Computed values

1. monoclinic Tl2BiO5 (thallium bismuth oxide) (space group No. 15): SCAN+rVV10 (remark: doubtful: it includes the strain energy of another functional's geometry) formation energy -0.8 eV atom⁻¹
2. monoclinic LiBi2NbSe6 (lithium bismuth niobium selenide) (space group No. 12): r2SCAN (remark: doubtful: it includes the strain energy of another functional's geometry) formation energy -0.6 eV atom⁻¹
3. trigonal PbGe14Si (space group No. 156): LDA formation energy 0.1 eV atom⁻¹
4. rhombohedral Pb3ZnSTe3 (space group No. 160): HSE06 (remark: doubtful: it includes the strain energy of another functional's geometry) formation energy -0.4 eV atom⁻¹
5. orthorhombic Ba-Co-Ga compound BaCo2Ga5 (space group No. 71): vdW-DF2 (remark: doubtful: it includes the strain energy of another functional's geometry) formation energy -0.2 eV atom⁻¹
6. orthorhombic Rb2Li2ZrS4 (rubidium lithium zirconium sulfide) (space group No. 21): HSE06 formation energy -1.5 eV atom⁻¹
7. Pb2Mg3S4Se (space group R3m): LDA (remark: doubtful: it includes the strain energy of another functional's geometry) formation energy -1.0 eV atom⁻¹
8. tetragonal Pt-Ni-Ag compound Pt5NiAg4 (space group No. 123): WC formation energy 0.0 eV atom⁻¹
9. tetragonal Mn-Pt-Ni compound Mn5PtNi2 (space group No. 139): PBEsol (remark: doubtful) formation energy -0.1 eV atom⁻¹
10. CdBeSeTe (space group R3m): PBEsol formation energy -0.3 eV atom⁻¹
11. tetragonal ZrNiCuSi2 (zirconium nickel copper silicide) (space group No. 119): TM formation energy -0.8 eV atom⁻¹
12. triclinic Ag3Ga2InSeS5 (space group No. 1): BEEF-vdW (remark: doubtful: it includes the strain energy of another functional's geometry) formation energy -0.5 eV atom⁻¹
13. orthorhombic B4N3P (space group No. 38): HSE06 (remark: doubtful: it includes the strain energy of another functional's geometry) formation energy -0.6 eV atom⁻¹
14. orthorhombic Cu2PbSe2Te (space group No. 44): OFR2 (remark: doubtful: it includes the strain energy of another functional's geometry) formation energy -0.2 eV atom⁻¹
15. hexagonal YRh6Ge4 (yttrium rhodium germanide) (space group No. 187): rMS-RPBEl (remark: doubtful: it includes the strain energy of another functional's geometry) formation energy -0.8 eV atom⁻¹
16. trigonal Rh-Co compound Rh5Co (space group No. 164): PBEsol formation energy 0.0 eV atom⁻¹